Within r2SCAN+rVV10, an S atom (bonded to H and C, and to 2 Co of the surface) of intact adsorbed PhSH on bare Co(0001) (coverage 1.19 per nm²) (remark: at best metastable, as a reacted form is lower) is found to have a d(S–H) of 1.38 Å, a d(S–C) of 1.77 Å, a minimum S–Co bond distance to the substrate of 2.23 Å, a longest S–Co(surf) bond length of 2.25 Å and a height h above the top non-H atom of the adsorbate-free slab of 1.9 Å.